When Al₂PSb in Pmc2₁ ((001) biaxial strain, ε∥ = +1%, ε⊥ = 0) is calculated with DFT (PBEsol), the energy relative to the unstrained cell is 2.396 meV/atom and the mean in-plane stress, positive in tension is 1.585 GPa.
When V₅Cr in P4/mmm is calculated with PET-OMat-S (machine-learned potential), the volume is 13.1 Å³ per atom.
We ran r2SCAN meta-GGA on Ag₂ZnSn in Cmmm and found that its volume is 18.8 Å³ per atom.
When LiSr₂CuSb₂ in P6̄m2 is calculated with vdW-DF-C09, the hole mass (harmonic mean over directions) is 0.118 m_e.
We ran HSE06 hybrid DFT on Ni₃Ga₂Al in P4/mmm and found that its calculated band gap is 0.00 eV.
We ran r2SCAN meta-GGA on HfAl₂Si in I4/mmm and found that its resistivity times mean free path, ρλ (in the basal plane) is 13.98 10⁻¹⁶ Ω m² and its resistivity times mean free path, ρλ (along c) is 11.06 10⁻¹⁶ Ω m².
When YAgSi in P6₃mc is calculated with DFT (PBEsol), the volume is 19.8 Å³ per atom.
We ran r2SCAN meta-GGA on Sn₂Sb₂Se₅ in Cm and found that its mean distance from Se to its 4 nearest neighbours is 2.898 Å.
When Ga₃BP₄ in R3m is calculated with EV93 (remark: doubtful), the mean electronic relative permittivity is 9.577 and the long-wavelength refractive index (mean over directions) is 3.095.
When NaGeSb in R3m is calculated with SevenNet-l3i5+D3(BJ) (machine-learned potential) (remark: doubtful: it relaxed to a cell whose proportions differ from the given one's by over 8%; without LO-TO splitting), the highest zone-center phonon frequency is 168 cm⁻¹.
When Sn₃Si₂ in Imm2 (+0.5% uniaxial deformation along [010]) is calculated with r2SCAN+D3(BJ), the calculated band gap is 0.00 eV.
When CdZnGe₂Sb₄ in I4̄ is calculated with DFT (PBEsol) (remark: without LO-TO splitting), the highest zone-center phonon frequency is 218 cm⁻¹.